At the HISS level, an N vacancy with extra O near the Si3N4/SiO2 interface (1.8 angstroms inside the Si3N4 (amorphous) from interface 1) (remark: one site in one model; not checked against measurements) shows a binding energy with respect to atomic O (positive = exothermic binding), q = -1 → -1 of 7.76 eV and a detachment energy of oxygen as a free atom when the Fermi level lies at the conduction band edge of amorphous Si3N4 of 7.76 eV.
According to HSE06, the Mn_Ga–N_i complex in wurtzite gallium nitride (charge 0, spin 5/2, about C1 symmetry, nucleus: Ga with 4 N at 1.92 to 1.96 Å, 3.13 Å from the atom with the most spin) (remark: a state with opposed spins is lower; not HSE06's ground state; the sign means little, as η is near 1) has a CQ(⁶⁹Ga) of -7.51 MHz and an EFG asymmetry parameter η of 0.99.
At the harmonic transition-state theory on optB88-vdW//rev-vdW-DF2 level, the reaction Ir(EtCp)(cod)* → Ir(cyclo[CCH2CH2CHCHCH2CH2CH])(EtCp)* + H* on Ir(100) (cod: 1,5-cyclooctadiene) (remark: the same calculation in rev-vdW-DF2 missed its lab check on barriers; an adsorbate's ring lies on the surface, and has nearly left its metal) shows a base-10 logarithm of the per-site reverse rate constant in s⁻¹ at 300 °C and unit coverages of -20.2.
According to r2SCAN, a Ga atom (with a share of the trapped electrons; neighbours O at 1.85, 1.89 and 2.00 Å; nearest metal Ga at 2.56 Å; 1.57 Å from the defect) at an O vacancy (charge 0; the missing O was bonded to 1 In, 2 Ga and 1 Zn; nearest metals Ga at 1.6 Å, Ga at 1.6 Å, In at 2.2 Å, Zn at 2.4 Å and In at 3.7 Å) in amorphous phase of In-Ga-Zn-O with 2:1:1 cation stoichiometry (remark: such values missed their lab check; a learned potential made the glass) has a C_Q(⁷¹Ga) of -19.2 MHz and an EFG asymmetry parameter η of 0.86.
At the DD-r2SCAN level, the Ca_Al–Mg_Al complex in α-alumina (R-3c) (most stable geometry for each charge state) (remark: not checked against measurements) shows an acceptor ionization energy (1-/0) of 2.14 eV, a pressure coefficient of ε(0/-1) − EV of -9 meV/GPa and a d(EC − ET)/dp, 0/-1 level of 59 meV/GPa.
At the rev-vdW-DF2 level, an ordered monolayer of the thiol C8H18S (R-SH → RS* + ½ H2, R = octyl) on clean Al(111) single-crystal surface (packing density 3.63 molecules/nm², 1 per supercell) (remark: this kind of calculation missed its lab check; such tilts were far too large) shows a cant angle of the chains from the surface normal of 49 deg.
According to r2SCAN+rVV10 with HSE06 band edges + a polaron self-interaction correction, Sc_Cd in magnesium cadmium telluride (Mg3CdTe4) (P-43m) (ordered alloy) (remark: such peaks were too low in GaN; this method missed its lab check on levels) has a PL band maximum ħω_max for radiative capture of a VBM hole in charge state 0 of 1.68 eV.
According to ωB97X-D3(BJ), the transition state for conversion of RhCl3F3 and HCl into RhCl4F2 and HF by homogeneous vapor-phase protonolysis (2S+1 = 4) has a breaking Rh–F bond length of 2.62 Å, an order of the breaking rhodium-fluorine bond from Mayer analysis of 0.15, a breaking H–Cl bond length of 2.13 Å, an order of the breaking hydrogen-chlorine bond from Mayer analysis of 0.10, a r(Rh–Cl) for the bond being formed of 3.01 Å and a Mayer bond order (MBO) of the Rh–Cl bond being formed of 0.21.
According to r2SCAN, an O atom (bonded to 1 In and 3 Zn; 2.65 Å from the defect) at an O vacancy with one H 2.9 Å away (charge -1; as H on metal; the missing O was bonded to 4 Zn; the metals nearest to the vacant site are Zn at 1.5 Å, Zn at 1.6 Å, Zn at 1.8 Å, Zn at 2.3 Å and Zn at 3.2 Å) in amorphous In-Zn-O with In:Zn = 1:2 (remark: such values missed their lab check; a learned potential made the glass; it may ionize in a larger cell; metals trap two of the electrons, and in HSE06 such forms are almost never as stable as charge +1) has a C_Q (e²qQ/h) of ¹⁷O of -2.39 MHz and an EFG asymmetry parameter η of 0.36.
At the HSE06-D3(BJ)//r2SCAN+rVV10 level, the reaction Si3H8(g) + H* → SiH3* + Si2H6(g) (exchange with a surface group; the two bonds swap partners) at a surface Sn atom next to Ge on H-covered Ge(001)-2×1 (2.56 nm² cell) (remark: not checked against measurements) shows a forward reaction barrier from the adsorbed state of 1.86 eV, a ΔE‡ measured from the infinitely separated reactants of 1.19 eV, a reverse barrier from the adsorbed products of 2.11 eV and an overall energy barrier including desorption (largest rise from any state to a later one) of 1.86 eV.
At the PBE0-D3(BJ)/SMD//B3LYP-D4 level, SiF2(CH3)(OSiH3) + H3PO4 = SiF2(CH3)(OP(O)(OH)2) + SiH3(OH) (aqueous, forward reaction) (non-ionized species at 1 mol·L⁻¹ in pure water, solvent not modeled explicitly) (remark: checked against only a few measurements) shows a change in Gibbs energy on reaction at 25 °C of 17.2 kJ mol⁻¹.
According to r2SCAN, Ru_N in tantalum nitride (Ta4N3) (I4/mmm) (vacancy-ordered rock-salt structure, lowest-energy inequivalent site) (remark: not checked against measurements; the ideal crystal is unstable in this method) has an E_sol(Ru) vs. bulk Ru and N2 of 7.81 eV.